Simulation summary

According to PW91, rock-salt ZrC [Fm-3m] (+2.4% biaxial strain in the (110) plane) has a DOS within ~0.2 eV of EF of 0.156 states/eV per atom and a mean magnitude of the group velocity on the Fermi surface of 5.434 10⁵ m/s.

At the r²SCAN level, Ge2SiC [P-6m2] shows a DOS within ~0.2 eV of EF of 0.178 states/eV per atom and a mean magnitude of the group velocity on the Fermi surface of 3.492 10⁵ m/s.

According to PBE, VMoC2 [P-3m1] has a DOS within ~0.2 eV of EF of 0.758 states/eV per atom and a mean magnitude of the group velocity on the Fermi surface of 2.974 10⁵ m/s.

According to PBEsol, L10 FeNi [P4/mmm] has a DOS within ~0.2 eV of EF of 0.612 states/eV per atom, a mean magnitude of the group velocity on the Fermi surface of 4.765 10⁵ m/s, a spin polarization P close to the Fermi level of -38.58 %, a max. atomic spin moment ms of 2.591 Bohr magnetons and a total energy with respect to the CuPt structure type of -69.13 meV/atom. Experimentally, Fe0.5Ni0.5 (alloy, Fm-3m) has an ordered moment of 2.6 μB (for Fe, neutron diffraction and magnetometry).

At the PBEsol level, AlB3As4 [Imm2] (remark: doubtful) shows a DOS within ~0.2 eV of EF of 0.068 states/eV per atom.

According to PBEsol, InCuI4 [R-3m] has a DOS within ~0.2 eV of EF of 0.935 states/eV per atom.

At the PBE+D3(BJ) level, Ge2Si2C [R3m] (-3% biaxial strain in the (0001) plane, other dimensions held) shows a DOS within ~0.2 eV of EF of 0.195 states/eV per atom.

At the r²SCAN level, FeB-type PtY [Pnma] shows a DOS within ~0.2 eV of EF of 0.568 states/eV per atom.

According to PBE, CoNi3GeSi3 [Pm] (+1% biaxial strain in the (001) plane) (remark: doubtful: the average over energy may be far from the value at the Fermi level itself, and can even change the other way) has a DOS within ~0.2 eV of EF of 0.290 states/eV per atom.

According to PW91, an ultrathin sheet of Mo2S3Se (on the lattice of Sn2S3Se) (remark: doubtful) has a DOS within ~0.2 eV of EF of 0.453 states/eV per atom.

At the PBEsol level, B1 InN (+1.6% uniaxial strain along [001]) (remark: doubtful) shows a DOS within ~0.2 eV of EF of 0.026 states/eV per atom.

At the PBEsol level, Zn4Mn3W [P4/mmm] shows a DOS within ~0.2 eV of EF of 0.558 states/eV per atom, a spin polarization P close to the Fermi level of -14.03 % and a max. atomic spin moment ms of 3.112 Bohr magnetons.

At the PBE level, alpha-WB [I41/amd] (-2% biaxial strain in the (001) plane) (remark: doubtful: the run may have ended in a false, metastable or unconverged electronic or spin state) shows a DOS within ~0.2 eV of EF of 0.284 states/eV per atom.

At the r²SCAN level, In [Pm-3m] shows a DOS within ~0.2 eV of EF of 0.520 states/eV per atom.

According to PBE, TaN [P63mc] has a DOS within ~0.2 eV of EF of 0.212 states/eV per atom and a total-energy difference E − E_P-62m of 406.5 meV/atom.

At the r²SCAN level, CoPt3Al6 [P3m1] shows a DOS within ~0.2 eV of EF of 0.301 states/eV per atom.

According to LDA, TaVO4 [Cmmm] (at 15 GPa) has a DOS within ~0.2 eV of EF of 0.580 states/eV per atom, a spin polarization P close to the Fermi level of 85.50 % and a max. atomic spin moment ms of 1.507 Bohr magnetons.

According to BLYP, Ni2PdPtGe4 [Pm] (+2.25% biaxial strain in the (001) plane, other dimensions held) has a DOS within ~0.2 eV of EF of 0.322 states/eV per atom.

According to revPBE, Hf4NbN5 [I4/mmm] (+2.4% biaxial strain in the (100) plane, other dimensions held) (remark: doubtful) has a DOS within ~0.2 eV of EF of 0.348 states/eV per atom.

According to LDA, B2 MgSc [Pm-3m] has a DOS within ~0.2 eV of EF of 1.300 states/eV per atom and a mean magnitude of the group velocity on the Fermi surface of 3.034 10⁵ m/s.

According to vdW-DF-cx, an ultrathin sheet of TiSe2 (-3% biaxial strain in its plane) has a DOS within ~0.2 eV of EF of 0.325 states/eV per atom, a strain-induced change in total energy of 15.41 meV/atom and a mean in-plane stress (σxx + σyy)/2 (negative in compression) of -2.477 N/m.

According to r²SCAN, ZrGeSb [P4/nmm] has a DOS within ~0.2 eV of EF of 0.318 states/eV per atom.

According to PBE+D3(BJ), Al2Cu [I4/mmm] has a DOS within ~0.2 eV of EF of 0.347 states/eV per atom and a mean magnitude of the group velocity on the Fermi surface of 11.36 10⁵ m/s.

At the PBEsol level, Nb2TiN3 [P-3m1] shows a DOS within ~0.2 eV of EF of 0.427 states/eV per atom.